Computed values

LAK on r2SCAN geometries predicts that an O atom (bonded to 1 In, 1 Ga and 1 Zn; 2.80 Å from the defect) at interstitial H (charge -1; as a hydroxyl; nearest metals Zn at 2.5 Å, Zn at 2.5 Å, Zn at 3.2 Å, Ga at 3.6 Å and In at 3.6 Å) in low-density amorphous InGaZnO₄ (4.75 g/cm³) (remark: such values missed their lab check; a learned potential made the glass; metals trap two of the electrons, and in HSE06 such forms are almost never as stable as charge +1) has a NQCC C_Q for ¹⁷O of 3.57 MHz.

LAK gives Mo on Al's site in a stack of amorphous Al2O3 between Mo(110) electrodes (within the amorphous Al₂O₃ layer, d = 9.0 Å from the electrode's outermost plane, interface 1, 4 O neighbours, 8.9×10¹³ cm^-2) (remark: one site in one model; includes a wider rearrangement of the stack; a lone defect's would differ; not checked against measurements) a formation energy at the electrode's Fermi level (against bcc Mo and fcc Al) of 4.19 eV.

B2GP-PLYP-D3(BJ)//ωB97X-D3(BJ) gives gaseous Nb(O)Me (name: methyloxoniobium) (remark: not checked against measurements) a vertical ionisation energy (VIE) of 7.26 eV, an adiabatic ionisation energy of 7.24 eV and an electron affinity at the fixed neutral geometry of 0.82 eV.

rev-vdW-DF2 gives Ru(C2H5)Cp(CO)2 adsorbed on Ru(0001) precovered with 7.5 NH per nm² (A = 1.59 nm²) (remark: this method missed its lab check on clean surfaces) an adsorbate binding energy (negative = attractive) of -1.83 eV and a weakening of adsorption relative to the clean surface (positive if weaker) of 0.98 eV.

HSE06 on r2SCAN geometries gives Cu on an interstitial site at the Shockley partial with a 30° angle between Burgers vector and dislocation line in Si in Fd3̄m (Burgers vector 1/6⟨112⟩, line along ⟨110⟩, glide plane (111), core structure: glide set, with its core atoms paired along the line, one defect per 15.4 Å of line) (remark: the same calculation in r2SCAN missed its lab check) a segregation energy to the dislocation for charge state +1, sign chosen so that positive means attraction of 0.32 eV, a segregation energy to the dislocation for charge state 0, sign chosen so that positive means attraction of 0.38 eV and a segregation energy to the dislocation for charge state -1, sign chosen so that positive means attraction of 0.70 eV.

DFT-PBEsol predicts that an O vacancy in a stack of orthorhombic Hf0.5Zr0.5O2 between W(001) electrodes with 6.0 more O per nm² (at interface 1, 2.1 Å away from the last atomic plane of the electrode, bonded to 1×W and 2×Zr, 7.5×10¹³ cm⁻²) (remark: one site in one model; not checked against measurements) has a formation energy with EF at the electrode Fermi level, relative to O₂ molecules of 4.50 eV, an O scavenging energy, site to electrode interstitial (negative if favorable) of 4.16 eV and a ΔE(O: this site → nearer interface), negative if favorable of 0.35 eV.

CCSD(T)//PBE0-D3(BJ) gives the gas-phase reaction In(OEt)3 → InH(OEt)2 + MeCHO (remark: not checked against measurements) a 298 K reaction enthalpy of 76.1 kJ/mol.

HISS gives a Si dangling bond (backed by two Si and one O) with added H near the interface of HfO2/SiO2 on Si(001) (model 2) (0.6 Å deep in Si, interface 1, top SiO₂/Si(001) interface) (remark: one site in one model; a lower structure may be missing; the same calculation in HSE06 missed its lab check) a defect passivation energy with chemical potentials set by H₂ molecules (Fermi energy at Si midgap, negative if exothermic) of -1.45 eV.

DFT-r2SCAN predicts that Al- and Ta-codoped o-HfO₂ (Pca2₁), Al at 6.25% and Ta at 6.25% of the cation sublattice (all stresses relaxed to zero, one SQS model Hf₂₈Al₂Ta₂O₆₄, homogeneous (not domain-wall) switching with polar and spacer layers swapped) (remark: the same calculation in r2SCAN+rVV10 missed its lab check; real films switch at far lower fields) has an Ec (intrinsic, max. path slope, forward) of 15.9 MV/cm and an intrinsic coercive field from the maximum slope of the switching path, backward of 15.7 MV/cm.

ωB97M-V//r2SCAN+rVV10 gives bis(ethylcyclopentadienyl)ruthenium adsorbed on a full inhibitor layer of methanesulfonic acid (bound by MeSO3H + OH* → CH3SO3* + H2O; 0.7 per nm²) on SiOCH, modeled as methylated amorphous SiO₂ with 2.8 Si-CH₃ and 1.4 OH per nm² (supercell area of 1.45 nm²) (remark: not checked against measurements; one patch of a glass that a learned potential made; the slab may have a lower form) an adsorption energy for molecular (undissociated) adsorption, negative if favourable of -0.76 eV.

RPBE on rescaled rev-vdW-DF2 geometries gives Si substituting for one Al atom in the top layer of Al/Rh-terminated RhAl(110) (remark: the same calculation in rev-vdW-DF2 missed its lab check on pure metals) a reaction energy ΔE for host + Si(s) → Si-substituted host + Al(s) of 0.27 eV and an energy of segregation from the corresponding site 4.3 Å deep to this site (negative if favorable) of -0.47 eV.

ωB97M-V//r2SCAN+rVV10 predicts that the reaction EtOH → OEt* + H* (by O-H scission, opening one of the surface's Si-N bonds; EtOH = ethanol) on amorphous Si₃N₄ with 4.3×10¹⁴ cm⁻² NH₂ and 4.3×10¹⁴ cm⁻² NH (supercell area of 1.16 nm²) (remark: r2SCAN+rVV10 missed its lab check on barriers; its edge-sharing tetrahedra may be unusually reactive; one patch of a glass that a learned potential made; the slab has a lower form) has a ΔE‡ (from the adsorbed state) of 1.35 eV and a transition-state level, with the zero of energy at the separated reactants of 0.51 eV.

DFT-HSE06 gives a fluorine dopant on an oxygen site in ordered Hf₀.₅Zr₀.₅O₂ in Pc (polar orthorhombic phase, alternating Hf/Zr (001) layers, charge state 0, S = 1/2, O site coordinated by 1 Hf and 2 Zr (average distance 2.11 Å), approximately C1 symmetry) a total spin population on the F atoms of 0.02 electrons, a total spin population on the Hf atoms of 0.11 electrons, a total spin population on the O atoms of 0.28 electrons and a total spin population on the Zr atoms of 0.59 electrons.

r2SCAN+rVV10 predicts that a free-standing (101) film of 12 cation layers cut from polar orthorhombic (Pca21) HfO2 (polar axis c, with 1 × (F⁻ added on the positive face and O replaced by F on the negative face) per 36 Å² cell) (remark: not checked against measurements) has a cation interlayer distance d_7,8, counted from the positive polar face of 1.809 Å, a cation interlayer distance d_8,9, counted from the positive polar face of 1.824 Å, a cation interlayer distance d_9,10, counted from the positive polar face of 1.784 Å, a cation interlayer distance d_10,11, counted from the positive polar face of 1.918 Å and a cation interlayer distance d_11,12, counted from the positive polar face of 1.639 Å.

r2SCAN+rVV10 gives the reaction SiHCl3(g) → SiHCl2* + Cl* (dissociative adsorption) at the two atoms of one dimer (bare Si and bare Si) on Si(001)-(2×1):H with one As atom in the nearest like top-layer position not directly bonded to the reaction site, which is itself not part of the H coverage (hydrogen-free arsenic atom, 2.36 nm² lateral cell) (remark: not checked against measurements) a pre-reaction adsorption energy, negative when bound of -0.38 eV and an energy of reaction, from isolated reactants to product of -2.44 eV.

rev-vdW-DF2 predicts that scission of surface-bound CH₂CCHCCH into surface-bound CH₂CCHC and CH on the Ni/Si termination of NiSi(111) (remark: the saddle has no imaginary mode on a rigid slab; a much lower path may exist) has a d(C–C) at the saddle point for the bond being cleaved of 2.54 Å, a q_ads(TS), net Bader charge of -3.65 e and a ΔE_ZPE‡ for the forward reaction of -0.08 eV.

harmonic transition-state theory on RPBE//rev-vdW-DF2 predicts that the CH₃CC(O)CCHCHC + O → CH₂CC(O)CCHCHC + OH reaction with all species adsorbed on Ir(111) has a lg(kf/s⁻¹) at 200 °C, site-normalised, unit coverages of 1.2, a lg(kf/s⁻¹) at 300 °C, site-normalised, unit coverages of 3.3, a lg(kf/s⁻¹) at 400 °C, site-normalised, unit coverages of 4.8 and a common logarithm of the rate constant of the back reaction in s⁻¹ per site, at 300 °C and unit coverages of 2.3.

DFT-HSE06 predicts that a chlorine substitutional in C in Fd3̄m (charge +2, spin 1/2, about C3v symmetry, nucleus: C with 4 C at 1.52 to 1.54 Å, 3.67 Å from the atom with the most spin, mean of 3 alike) has a ¹³C hyperfine A-tensor eigenvalue closest to zero of 9.50 MHz, a principal ¹³C hyperfine coupling constant of intermediate magnitude of 9.69 MHz, an A(¹³C) principal value (largest in magnitude) of 13.6 MHz and a part of the ¹³C hyperfine constant a_iso due to core-electron spin polarization of -0.95 MHz.

LAK on r2SCAN geometries predicts that a Ga atom (bonded to 5 O; to 4 O without the defect; 3.88 Å from the defect) at interstitial H (charge -1; as a hydroxyl; nearest metals In at 2.4 Å, In at 2.5 Å, In at 2.5 Å, In at 2.6 Å and In at 3.1 Å) in a-InGaZnO (In:Ga:Zn = 10:1:1) (remark: such values missed their lab check; a learned potential made the glass; it may ionize in a larger cell; metals trap two of the electrons, and in HSE06 such forms are almost never as stable as charge +1; includes a lasting rearrangement of the glass) has a ⁷¹Ga QCC (C_Q) of 19.4 MHz.

ωB97X-D3(BJ) gives the product complex of the gas-phase reaction Hf(CH3O)3Cp + HOSiH2OSiH2OH → Hf(OSiH2OSiH2OH)(CH3O)2Cp + CH3OH (singlet; path: direct proton transfer from the second OH; second reactant: a molecular model of a pair of neighbouring silanols; surface modeled: silica) a relative entropy at 298 K and 1 bar (vs. separated reactants) of -250.6 J/(mol K) and an overall charge on the first reactant's atoms by Hirshfeld (stockholder) partitioning of 0.23 e.

DFT-HSE06 gives a pair made of a beryllium dopant on an aluminum site and a missing aluminum atom in wurtzite AlN (spin magnetic moments of 2 and 1 μB in charge states +2 and +1, respectively) (remark: the same atoms are lower as another defect; from an extrapolated curve; such barriers missed their lab check, and real ones can be far lower) a classical hole capture barrier at charge +1 from the configuration coordinate diagram of 0.00 eV.

B2GP-PLYP-D3(BJ)//ωB97X-D3(BJ) predicts that the gas-phase electron-impact dissociative ionization BI + e⁻ → I⁺ + B + 2e⁻ (remark: not checked against measurements) has a 0 K thermochemical threshold energy of 13.58 eV.

HSE06-D3(BJ)//r2SCAN+rVV10 gives the ligand transfer F* + AlCl(CH3)2 → Cl* + AlF(CH3)2, which hands Cl to a top Ga atom (originally bonded to 3 F and 2 O; already with 2 Cl in place of as many F) on fluorinated β-Ga2O3(010), with 11.6 F per nm² (1.37 nm² cell) (remark: r2SCAN+rVV10 missed its lab check on barriers; a higher saddle may lie on the way; the surface is metastable, as it has a lower form) a ΔE‡ relative to the adsorbed state of 0.80 eV and a relative energy of the transition state, with the separated reactants as zero of -1.34 eV.

LAK on r2SCAN geometries gives an O atom (bonded to 3 Ga; 2.04 Å from the defect) at an O vacancy holding two H (charge +2; as one H on metal and a hydroxyl; the missing O was bonded to 3 Ga; nearest metals Ga at 1.6 Å, Ga at 2.0 Å, Ga at 2.3 Å, Zn at 3.1 Å and Ga at 3.2 Å) in amorphous gallium zinc oxide with an atomic Ga:Zn ratio of 2:1 (remark: such values missed their lab check; a learned potential made the glass) a NQCC C_Q for ¹⁷O of 4.87 MHz.

HISS gives a manganese dopant on a lanthanum site in A-type La₂O₃ (spin magnetic moments of 1 and 2 μB in charge states +3 and +2, respectively) (remark: the spin is unsure; may be a broken-symmetry spin state; such values missed their lab check) a free-to-bound emission linewidth at 0 K (electron capture in charge state +3) of 0.48 eV.

rev-vdW-DF2 predicts that the fragmentation of surface-bound SiClN(C(CH₃)(NCH₃))(CH₃) into SiCl and N,N'-dimethylacetamidinate (Me-amd) adsorbates on MnP-type RhSi(011) with silicon termination (lattice constants b < a < c) (Me-amd: N,N'-dimethylacetamidinate) (remark: not checked against measurements) has a reaction energy at infinite separation of the adsorbed species of 0.44 eV.

r2SCAN+rVV10 gives the reaction Al* + 3 F* + 2 H(Me2amd)(g) → Al vacancy + AlF(Me2amd)2(g) + 2 HF(g) (Me2amd = N,N'-dimethylacetamidinate) at a top Al atom (originally bonded to 2 O and 2 F) on amorphous-phase Al₂O₃, θ(F) = 7.2 nm⁻² (cell area 1.11 nm²) (remark: this method missed its lab check on which materials etch; one patch of a glass that a learned potential made; the surface is metastable, as it has a lower form) an overall reaction energy, normalized per atom removed of 3.52 eV.

CCSD(T)//PBE0-D3(BJ) gives the gas-phase reaction FeCpCl(CO)2 → FeCpCl(CO) + CO (remark: a ground state's spin is unsure; a large T1 diagnostic) a bond dissociation enthalpy (BDE) at 298 K of 134.1 kJ/mol.

ωB97M-V//ωB97X-D3(BJ) gives the vapor-phase elimination of atomic O from GaOCl to give GaCl (remark: not checked against measurements) a dissociation energy at 0 K of 2.89 eV.

DFT-r2SCAN predicts that an O atom (bonded to 3 In and 1 Zn; 3.04 Å from the defect) at an O vacancy holding one H (charge +1; as H on metal; the missing O was bonded to 2 Ga and 1 Zn; nearest metals Ga at 1.8 Å, Zn at 2.1 Å, Ga at 2.3 Å, Zn at 2.9 Å and In at 3.2 Å) in a-InGaZnO (In:Ga:Zn = 2:1:2) (remark: such values missed their lab check; a learned potential made the glass) has a NQCC C_Q for ¹⁷O of 3.36 MHz and an asymmetry parameter η of the electric field gradient tensor of 0.13.

transition-state theory on optB88-vdW//r2SCAN+rVV10 gives MoO2Cl2 adsorbed on a full inhibitor layer of butanethiol (bound by BuSH + OH* → C4H9S* + H2O; 4.1 per nm²) on amorphous WO3 with 4.1 OH per nm² (a model of tungsten's native oxide) (1.46 nm² cell, gas at 10 Pa) (remark: not checked against measurements; one patch of a glass that a learned potential made; with estimated vibrations) a log10(equilibrium coverage) of the molecularly adsorbed species at 400 °C, as a fraction of sites and with reactions neglected of -7.4.

rev-vdW-DF2 predicts that CF₃C(O)CC(O)O_ads on copper (111) (remark: this method missed its lab check) has a formation energy (gas-phase reference states: H₂O, CH₄, HF, H₂) of 8.31 eV.